Within DFT-HSE06, the (101) face of MnRh<sub>2</sub>Al<sub>3</sub> [P4/mmm] (film thickness 11.2 Å) is found to have a calculated E<sub>gap</sub> of 0.0 eV.
The (110) face of VPdAu [I4mm] (film thickness 3.9 Å) was studied in DFT-HSE06, where its calculated E<sub>gap</sub> equals 0.0 eV.
Within vdW-DF-C09, the (110) face of RuCuAl<sub>2</sub> [Fm-3m] (film thickness 4.2 Å) is found to have a calculated E<sub>gap</sub> of 0.0 eV.
The (110) face of Ti<sub>3</sub>Fe<sub>4</sub>Ga [P4/mmm] (film thickness 6.2 Å) was studied in DFT-r2SCAN (remark: doubtful), where its calculated E<sub>gap</sub> equals 0.0 eV.
Within BEEF-vdW, BaAgAlSn2 [C2] is found to have a calculated E<sub>gap</sub> of 0.0 eV.
Within HSE03, the (10-10) surface of Zr3Co2PtAl3 [P-62m] (12.0 Å film) is found to have a calculated E<sub>gap</sub> of 0.0 eV.
The (001) face of Ta<sub>2</sub>NbW<sub>3</sub>Mo<sub>6</sub> [Immm] (film thickness 20.1 Å) was studied in DFT-HSE06, where its calculated E<sub>gap</sub> equals 0.0 eV.
Within DFT-HSE06, SrLiCuO<sub>2</sub> [P-4m2] is found to have a calculated E<sub>gap</sub> of 3.3 eV.
The (10-10) face of RhGe<sub>4</sub> [P3<sub>1</sub>21] (film thickness 8.9 Å) was studied in DFT-r2SCAN, where its calculated E<sub>gap</sub> equals 0.0 eV. As measured, bulk RhGe4 (hexagonal, P3121) has a band gap of 0 eV (a metal, no gap).
The (110) surface of LuNiAl2 [Cmcm] (11.1 Å film) was studied in DFT-HSE06, where its calculated E<sub>gap</sub> equals 0.0 eV.
Within DFT-HSE06, ordered Zr<sub>0.5</sub>Ti<sub>0.5</sub>Si<sub>2</sub> [Pmma] is found to have a calculated E<sub>gap</sub> of 0.0 eV.
Within DFT-HSE06, a (001) film of ScHfAg (about 12 Å thick ({001} on the underlying tetragonal axes), with Y for the outermost Sc) is found to have a calculated E<sub>gap</sub> of 0.0 eV.
Within DFT-HSE06, the (100) face of SrIrCoB<sub>2</sub> [I-4m2] (film thickness 3.7 Å) is found to have a calculated E<sub>gap</sub> of 0.0 eV.
Within DFT-PBEsol, a (010) thin film of Cs<sub>2</sub>HOCl (approximately 9 Å thick, indexed in the ordered unit cell, with Tl on the outermost Cs sites) is found to have a calculated E<sub>gap</sub> of 3.4 eV.
BeHg<sub>3</sub>S<sub>2</sub>Te<sub>2</sub> [Cm] was studied in DFT-HSE06 (remark: doubtful: the k-mesh, or the interpolation on it, may be too coarse), where its calculated E<sub>gap</sub> equals 0.2 eV.
The (001) face of CoNiInSb [P2<sub>1</sub>] (film thickness 15.3 Å) was studied in DFT-r2SCAN, where its calculated E<sub>gap</sub> equals 0.0 eV.